Calculated properties

r²SCAN predicts that tetragonal ordered Sc0.2Al0.8N (space group I-4m2, tetragonal) has an enthalpy of formation of -1.60 eV per atom. LDA gives TaVMoCu (space group F-43m) an enthalpy of formation of 0.13 eV per atom.